InAlPSb in R3m (-1.2% [1-100] uniaxial strain) was studied in r2SCAN, where its c-axis length equals 42.09 Å, its calculated density equals 4.480 g/cm^3, its ⟨dNN⟩ equals 2.530 Å, its distance from antimony to the closest atom in its first coordination shell equals 2.624 Å, its maximum first-shell Sb–neighbour separation r_max equals 2.815 Å and its average strain perpendicular to the loading direction equals 0.334 %.
Within HSE06, K2Na2SiCN4 in Cm is found to have a computed electronic band gap of 2.2 eV.
Sr4TeSe3 in R-3m was studied in PET-OMat-S+D3(BJ) (machine-learned potential), where its V/N equals 32 A^3/atom.
HfZr2Ru3 in P4/mmm (-3% [001] uniaxial strain) was studied in LDA, where its density of electronic states g(E) within roughly 0.2 eV on either side of the Fermi level equals 0.324 states/eV per atom.